DFT results

r²SCAN predicts that Cu segregated at the Σ9 (114)[1-10] symmetric tilt grain boundary in bcc Mo (solute coverage of one atom per 0.84 nm²) (remark: not checked against measurements) has a solute energy at the most stable free-surface site on either side of the fracture, relative to substitutional solution in bulk Mo (negative = segregates) of -1.67 eV.

r²SCAN gives Cu at the coincidence interface of Mo(110) with N-terminated TiN(111) (one solute atom per 0.98 nm², matched at 14:13 surface cells, rotated by 0.8°, TiN strained by 0.2% and -2.7%) (remark: not checked against measurements; an idealized interface, with no sites tried inside the TiN; the fracture surfaces are metastable) a surface segregation energy, substitutional solute in bulk Mo to the TiN fracture surface, negative if bound of -1.30 eV.

r²SCAN predicts that Cu at the Mo(110)/α-Al2O3(0001) coincidence interface with Al-terminated α-Al2O3 (Γ = 1/0.77 atoms/nm², 11:4 interface supercell, twisted by 7.1°, Al2O3 lattice strained 2.4% and -3.9%) (remark: not checked against measurements; an idealized interface, with no sites tried inside the Al2O3; the cell's two interfaces act on each other across the thin layer) has a free-surface segregation energy of a solute from a substitutional site in bulk Mo to the Mo fracture surface (negative if bound) of -1.57 eV.

r²SCAN predicts that Cu at the Mo/β-Si3N4 coincidence phase boundary, (110) plane of Mo against (0001) plane of β-Si3N4 (Γ = 1/1.05 atoms/nm², 15:2 interface supercell, twisted by 19.5°, Si3N4 lattice strained 3.6% and 1.5%) (remark: not checked against measurements; an idealized interface, with no sites tried inside the Si3N4; the fracture surfaces are metastable; may not be fully relaxed) has a free-surface segregation energy of a solute from a substitutional site in bulk Mo to the Mo fracture surface (negative if bound) of -0.87 eV.